Simulation summary

Task: estimate the TM result for rhombohedral InAl₅N₄P₂ (R3).
Answer: average electron effective mass 0.26 m_0

Q: What does EV93 give for VCoSi (F-43m)?
A: The average electron effective mass is 0.37 m_0.